Relaxed structures from a DFT study of the aqueous cleavage of the Si-O bond of Si(CF3)(OH)2-OSiH3 (a cluster model of a low-k film or a silane's monolayer) by acid hydrolysis with H3O⁺; 3 further explicit waters

They can include metastable forms and fragments. Learned potentials proposed many of the starting structures.

The reactants' complex (1 C, 3 F, 14 H, 7 O and 2 Si atoms, charge +1, singlet), relaxed in B3LYP-D4 in a continuum of water:
27
pbc="F F F"
O -1.341 -1.067 -0.71
Si -0.543 0.205 -1.307
O 1.078 0.089 -1.202
C -1.012 0.239 -3.175
F -0.375 1.236 -3.845
F -2.341 0.431 -3.382
F -0.69 -0.915 -3.819
O -0.998 1.632 -0.72
Si -1.538 2.644 0.472
O 1.289 -1.077 2.025
O 2.033 -2.256 -0.207
O 1.825 1.281 1.247
O -1.324 -1.201 2.005
H -1.405 -1.19 0.271
H 1.477 -0.788 -0.972
H -1.716 1.872 1.724
H -2.832 3.22 0.041
H -0.541 3.719 0.667
H 1.578 -1.621 1.225
H 1.764 1.107 0.284
H 0.279 -1.138 2.076
H 2.979 -2.462 -0.282
H 1.565 -3.068 -0.462
H 2.735 1.576 1.409
H 1.529 -0.095 1.789
H -1.722 -1.961 2.46
H -1.75 -0.413 2.385

The products' complex (1 C, 3 F, 14 H, 7 O and 2 Si atoms, charge +1, singlet), relaxed in B3LYP-D4 in a continuum of water:
27
pbc="F F F"
O 0.157 2.274 2.976
Si 0.289 1.372 1.639
O -0.089 -0.179 1.866
C 2.101 1.469 0.976
F 3.006 0.967 1.856
F 2.488 2.745 0.714
F 2.268 0.774 -0.18
O -0.309 -1.059 -1.955
Si 0.527 -0.819 -3.378
O -0.679 2.015 0.486
O -2.789 -0.948 1.219
O 0.833 -2.077 0.261
O -2.19 0.317 -0.906
H 0.612 2.039 3.8
H 0.281 -0.909 1.29
H 1.742 -0.004 -3.139
H 0.918 -2.122 -3.968
H -0.409 -0.103 -4.272
H -0.747 2.973 0.343
H 0.15 -1.48 -1.178
H -1.69 1.07 -0.478
H -1.928 -0.813 1.667
H -2.891 -1.91 1.132
H 0.536 -2.975 0.486
H 1.803 -2.125 0.231
H -2.52 -0.254 -0.105
H -1.472 -0.24 -1.383

An intermediate (1 C, 3 F, 14 H, 7 O and 2 Si atoms, charge +1, singlet), relaxed in B3LYP-D4 in a continuum of water:
27
pbc="F F F"
O -0.759 2.933 0.656
Si -0.135 1.41 0.604
O 1.509 1.151 0.384
C -0.115 1.296 2.57
F 0.627 2.264 3.195
F 0.388 0.111 3.038
F -1.362 1.393 3.12
O -1.047 0.075 0.409
Si -2.361 -0.848 0.092
O 2.048 -1.086 -0.886
O 0.309 -0.69 -2.796
O -0.198 1.57 -1.398
O 1.194 -2.946 0.634
H -1.038 3.362 -0.166
H 2.089 1.209 1.16
H -1.912 -2.256 -0.022
H -2.991 -0.422 -1.181
H -3.342 -0.724 1.196
H 0.252 -3.12 0.464
H 1.916 -0.215 -0.389
H 1.425 -1.036 -1.68
H -0.406 -1.344 -2.885
H 0.644 -0.542 -3.696
H 0.389 2.237 -1.793
H -0.059 0.739 -1.928
H 1.234 -2.678 1.567
H 1.701 -1.842 -0.268

An intermediate (1 C, 3 F, 14 H, 7 O and 2 Si atoms, charge +1, singlet), relaxed in B3LYP-D4 in a continuum of water:
27
pbc="F F F"
O 0.907 1.116 -0.737
Si 0.042 -0.062 -0.001
O 0.09 -1.683 -0.228
C -1.196 0.565 1.369
F -0.698 0.644 2.628
F -1.672 1.81 1.084
F -2.29 -0.245 1.458
O 1.401 -0.283 1.207
Si 2.002 -1.755 1.834
O -2.052 -2.314 -1.887
O 2.487 1.791 2.09
O -1.388 0.126 -1.215
O -0.746 2.12 -2.771
H 0.505 1.599 -1.488
H -0.573 -2.12 -0.802
H 0.892 -2.508 2.444
H 2.97 -1.316 2.86
H 2.68 -2.513 0.767
H -1.969 -2.624 -2.804
H -1.319 0.841 -1.915
H -2.872 -2.708 -1.545
H 1.905 2.245 2.723
H 2.641 2.434 1.378
H 1.848 0.601 1.567
H -1.788 -0.708 -1.598
H -1.23 2.959 -2.7
H -0.577 1.988 -3.718
